Simulation summary

With BEEF-vdW, we obtain for Mn₃Co₄Al (Cmmm) (Cmmm order with 42% unlike pairs) (remark: doubtful: it includes the strain energy of another functional's geometry) an energy relative to the I4/mmm ordering of 5.945 meV/atom.

With PET-OMat-S (machine-learned potential), we obtain for Nb₆MoRu (Pmmm) an energy relative to the I4/mmm ordering of 2.787 meV/atom.

Calculations on Ta₂NbW₅ (Fmm2) with HSE12s+SOC (remark: doubtful: it includes the strain energy of another functional's geometry) yield an energy relative to the I4/mmm ordering of 7.630 meV/atom.

With r²SCAN+SOC, we obtain for Ba₄Rh₂AgAuN₂ (P4/mmm) (P4/mmm order with 100% unlike pairs) (remark: doubtful: it includes the strain energy of another functional's geometry) an energy relative to the I4/mmm ordering of 0.021 meV/atom.

Calculations on Mg₂Sc₂Pd₃Pt₉ (Fmm2) with HSE06 (remark: doubtful: it includes the strain energy of another functional's geometry) yield an energy relative to the I4/mmm ordering of -1.040 meV/atom.

With r2SCAN, we obtain for Ti₂Ag (Cmmm) (remark: doubtful: it includes the strain energy of another functional's geometry) an energy relative to the I4/mmm ordering of 119.5 meV/atom.

Calculations on PtRhNiAl₃ (P4mm) with HSE06 (remark: doubtful: it includes the strain energy of another functional's geometry) yield an energy relative to the I4/mmm ordering of 5.481 meV/atom.

With PBEsol, we obtain for Fe₅CoRh₂ (P4₂/mmc) an energy relative to the I4/mmm ordering of -11.26 meV/atom, an isotropic Poisson ratio (VRH) of 0.303, a polycrystalline longitudinal sound velocity of 6.112 km s⁻¹, a polycrystalline transverse sound velocity of 3.249 km s⁻¹ and a θ_D^el of 470.6 K.

With LDA, we obtain for Pt₂Ag (Cmcm) (remark: doubtful: it includes the strain energy of another functional's geometry) an energy relative to the I4/mmm ordering of 22.19 meV/atom.

With HISS+SOC, we obtain for In₄SiS₃ (Pmmm) (remark: doubtful: it includes the strain energy of another functional's geometry) an energy relative to the I4/mmm ordering of 3.974 meV/atom.

Calculations on PbCdSn₂Se₄ (Cmme) with LDA (remark: doubtful: it includes the strain energy of another functional's geometry) yield an energy relative to the I4/mmm ordering of 7.977 meV/atom.

With LDA, we obtain for CdSn₂S₃ (I4/mmm) (I4mm order) (remark: doubtful: it includes the strain energy of another functional's geometry) an energy relative to the I4/mmm ordering of -0.038 meV/atom.

Calculations on Yb₄SiSe₃ (Cmmm) with HSE06 (remark: doubtful: it includes the strain energy of another functional's geometry) yield an energy relative to the I4/mmm ordering of -12.70 meV/atom.

With rMS-RPBEl, we obtain for Au6InSn (Cmmm) (remark: doubtful: it includes the strain energy of another functional's geometry) an energy relative to the I4/mmm ordering of 2.098 meV/atom.